When HgMoO4 (mercury(II) molybdate) in C2/c, #15 is calculated with r2SCAN meta-GGA, the theoretical least direct gap is 2.83 eV. When NaTiO(AsO4) in Cc is calculated with GGA-PBEsol, the energy of formation is -2.17 eV per atom. We ran r2SCAN meta-GGA on Ac2MgZrO6 in P21/m and found that its volume is 14.0 Å³ per atom. When ThMnSe3 in Cmcm, #63 is calculated with r2SCAN meta-GGA, the density-of-states mass of the electrons is 1.23 mₑ, the electron mass in the lightest direction is 1.04 mₑ, the electron mass in the heaviest direction is 1.39 mₑ, the electrons' distance to the next band at their edge is 0.67 eV, the density-of-states mass of the holes is 0.61 mₑ and the hole mass in the lightest direction is 0.24 mₑ. When GaSiS in R-3m, #166 is calculated with r²SCAN+D4, the holes' least distance to the next band, among the states near their edge is 0.00 eV, the hole mass in the lightest direction is 0.31 mₑ, the hole mass in the heaviest direction is 0.64 mₑ, the holes' distance to the next band at their edge is 0.04 eV and the mean hole mass within the layers is 0.64 mₑ. We ran r²SCAN, of the electrons alone, at long wavelengths on cubic hafnium molybdate in P2_13, #198 and found that its refractive index is 1.867 and its birefringence is 0.000. We ran HSE06 hybrid DFT on Bi3SI3 in P21/m and found that its theoretical band gap is 1.30 eV. When CrHgF8 in R-3, #148 is calculated with r²SCAN+rVV10, the volume is 13.5 Å³ per atom. When LaCo2NiB2 in Cmmm is calculated with r2SCAN meta-GGA, the resistivity at 300 K of a square wire 8 nm wide in r2SCAN is 14.5 μΩ cm. When Be2Li2O3 in C2/m, #12 is calculated with r2SCAN meta-GGA, the energy of formation is -2.53 eV per atom. When Cs2BaMgCl6 in Fm-3m is calculated with time-dependent LDA, the main peak of electron energy loss by TDDFT is 20.4 eV. We ran HSE06 hybrid DFT on RhGaO3 in R3c, #161 and found that its theoretical band gap is 3.30 eV.